First-principles data

With PBEsol, we obtain for the band of the Si-O stretch of OH bonded to Si (mixed with the bend of OH bonded to Si; motion of the slab's own bonds; the higher in wavenumber of 2 such; 2 modes per cell) at the reacting site before the step O-H* + (O)2MoCl3* → (O)3MoCl2* + HCl (earlier: MoCl5 binds at O-H and loses Cl as HCl, then the grafted group loses Cl as HCl to another O-H) on amorphous SiO2 surface carrying 4.1 × 10¹⁴ OH/cm² (1.5 nm² cell) (remark: such values missed their lab check in r2SCAN+rVV10; one small patch, and a learned potential made the glass) an intensity-weighted harmonic frequency ΣI_iω_i/ΣI_i of 916 cm-1.